{"formula": "Y2RhGa3", "sg": "#194", "xc": "r2SCAN meta-GGA", "ρλ along the worst axis [×10⁻¹⁶ Ω m²]": 38.1, "transport spin polarization Pt [%]": -16}
{"formula": "Ti3FeRu4", "sg": "#123", "xc": "r2SCAN meta-GGA", "G [GPa]": 115, "elastic modulus (E) [GPa]": 295, "ν": 0.29, "D_calc [g/cm^3]": 8.87, "bulk modulus under hydrostatic loading [GPa]": 229, "universal anisotropy index (5G_V/GR + KV/KR − 6)": 0.18}
{"formula": "ScIrGe", "sg": "#189", "xc": "r2SCAN meta-GGA", "ρλ along the worst axis [×10⁻¹⁶ Ω m²]": 71.7}
{"formula": "Sr3Pd3Si", "sg": "#12", "xc": "r2SCAN meta-GGA", "NN Pd–Si separation [Å]": 2.42, "closest Pd–Pd contact distance [Å]": 2.76, "NN Sr–Pd separation [Å]": 3.03}
{"formula": "ScPtCu2", "sg": "#139", "xc": "r2SCAN meta-GGA", "volume [A^3/atom]": 14.4}
{"formula": "Cs2AgNp3S8", "sg": "#1", "xc": "r2SCAN+rVV10", "average Bader volume of Cs [Å3]": 39.0, "average Bader volume of Ag [Å3]": 20.0, "average Bader volume of Np [Å3]": 18.8, "average Bader volume of S [Å3]": 31.8}
{"formula": "MgSe2", "sg": "#12", "xc": "r2SCAN+rVV10", "E_above_hull [meV per atom]": 130, "cohesive energy [eV/atom]": 3.28, "D_calc [g/cm^3]": 4.15}
{"formula": "ZrTa", "sg": "#129", "xc": "r2SCAN meta-GGA", "average Zr Bader charge [e]": 0.53, "average Ta Bader charge [e]": -0.53}
{"formula": "CrMoTe4", "sg": "#1", "xc": "r2SCAN+rVV10", "logarithmic volume derivative of the magnetic moment": 1.00, "bulk modulus under hydrostatic loading [GPa]": 29.8}
{"formula": "Ca3Au9Zn2", "sg": "#71", "xc": "r2SCAN meta-GGA", "average Bader volume of Ca [Å3]": 13.8, "average Bader volume of Au [Å3]": 24.4, "average Bader volume of Zn [Å3]": 13.6}
{"formula": "CsRb2HfBr8", "sg": "#10", "xc": "r2SCAN+rVV10", "absorptive part of the interband relative permittivity at 3 eV": 0.01, "absorptive part of the interband relative permittivity at 5 eV": 1.8}
{"formula": "FeRhPt2", "sg": "#123", "xc": "r2SCAN meta-GGA", "electric field gradient (EFG) Vzz at iron nuclei [×10²¹ V/m²]": 1.95, "Fe quadrupolar asymmetry parameter ηQ": 0.00, "electric field gradient (EFG) Vzz at rhodium nuclei [×10²¹ V/m²]": -3.47, "Rh quadrupolar asymmetry parameter ηQ": 0.00}
{"formula": "IrZn3", "sg": "#59", "case": "193Ir Mössbauer spectroscopy", "xc": "r2SCAN meta-GGA", "δ(Ir) relative to metallic Ir [mm/s]": -0.36}
{"formula": "Tl2PrNdS4", "sg": "P2/m", "xc": "r2SCAN+rVV10 shifted to the HSE06 gap", "refractive index along the b axis at 589 nm": 2.76, "refractive index for 589 nm light polarised parallel to the a-axis": 2.76, "index of refraction at 589 nm for light polarized perpendicular to the ab-plane": 2.79}
{"formula": "Na2Li2ZnTeO6", "sg": "C2", "xc": "r2SCAN meta-GGA", "VB1–VB2 splitting [eV]": 0.02}
{"formula": "Sc3CuAl3Si2", "sg": "#189", "xc": "r2SCAN meta-GGA", "electric field gradient (EFG) Vzz at scandium nuclei [×10²¹ V/m²]": 0.94, "Sc quadrupolar asymmetry parameter ηQ": 0.02, "magnitude of e²qQ/h at the Sc site [MHz]": 5.00, "max. NQR freq. (Sc) [MHz]": 1.07, "electric field gradient (EFG) Vzz at copper nuclei [×10²¹ V/m²]": -1.58, "Cu quadrupolar asymmetry parameter ηQ": 0.00}
{"formula": "Na2AgAlAs2", "sg": "#72", "xc": "r2SCAN meta-GGA", "E_above_hull [meV per atom]": 0.0, "cohesive energy [eV/atom]": 2.94, "D_calc [g/cm^3]": 4.33}
{"formula": "Sr2MgCl6", "sg": "#14", "xc": "r2SCAN+rVV10", "effective mass of holes in the [10−1] direction [mₑ]": 1.3, "mh* along b [mₑ]": 4.5, "m* of holes at 20° from the normal to (100) [mₑ]": 5.2}
{"formula": "IrPd2Al2", "sg": "#65", "xc": "r2SCAN meta-GGA", "volume [A^3/atom]": 14.4}
{"formula": "NaPb2AcSe4", "sg": "#139", "xc": "r2SCAN+rVV10", "VB1–VB2 splitting [eV]": 0.11}
{"formula": "Y2Au4AlSi3", "sg": "P-4m2", "xc": "r2SCAN meta-GGA", "L* (CIELAB colour)": 76, "a* value": 0.00, "yellowness (b*)": -1, "CIELAB chroma C*": 1}
{"formula": "LiCrV2O7", "sg": "#5", "xc": "r2SCAN+U", "electron effective mass mn* (density of states) [mₑ]": 2.2, "effective density of states in the conduction band at 300 K [per cm³]": 8.1e+19, "separation between the lowest conduction band and the next one of the same spin [eV]": 0.35, "energy distance to the bottom of the conduction band of opposite spin [eV]": 0.23, "hole effective mass [mₑ]": 3.7, "density-of-states mass md* for holes [mₑ]": 2.3}
{"formula": "V5MoRh2", "sg": "#38", "xc": "r2SCAN meta-GGA", "local magnetic moment on Mo [μ_B]": -0.23}
{"formula": "Fe2Pd(P2O7)2", "sg": "#14", "xc": "r2SCAN+U", "total magnetic moment per atom [Bohr magnetons per atom]": 0.00}
{"formula": "La2MgSnC", "sg": "#123", "xc": "r2SCAN meta-GGA", "average Bader volume of La [Å3]": 23.8, "average Bader volume of Mg [Å3]": 8.4, "average Bader volume of Sn [Å3]": 46.7, "average Bader volume of C [Å3]": 23.0}
{"formula": "KYMgBr6", "sg": "#163", "xc": "r2SCAN+rVV10", "bulk modulus B [GPa]": 18}
{"formula": "MgZnCoF6", "sg": "P-31c", "xc": "r2SCAN+U", "average on-site plus induced spin moment μs per Co [μ_B]": 3}
{"formula": "LaAlSn", "sg": "#109", "xc": "r2SCAN meta-GGA", "average Bader volume of La [Å3]": 25.5, "average Bader volume of Al [Å3]": 17.3, "average Bader volume of Sn [Å3]": 38.3}
{"formula": "YSc2Zn2", "sg": "Cmcm", "xc": "r2SCAN meta-GGA", "absorptive part of the interband relative permittivity at 3 eV": 11, "absorptive part of the interband relative permittivity at 5 eV": 5.8}
{"formula": "Sr2Ag2RuO6", "sg": "#12", "xc": "HSE06 hybrid DFT", "computed E_gap [eV]": 0.54}
{"formula": "Be4B6O12S", "sg": "#217", "xc": "r2SCAN meta-GGA", "NN B–O separation [Å]": 1.47, "NN Be–O separation [Å]": 1.64, "NN Be–S separation [Å]": 2.18}
{"formula": "Zn3GaAl12", "sg": "#123", "xc": "r2SCAN meta-GGA", "volume [A^3/atom]": 15.8}